Computed values

At the MS2 level, AlGa$_{3}$P$_{2}$Sb$_{2}$ (C2) (remark: doubtful: it includes the strain energy of another functional's geometry) shows an energy of mixing from Al2PSb and Ga2PSb in the I-42d structure of 1.833 meV/atom.
At the LDA (VWN) level, AlGaPSb (Cc) (remark: doubtful: it includes the strain energy of another functional's geometry) shows an energy of mixing from Al2PSb and Ga2PSb in the I-42d structure of 3.659 meV/atom.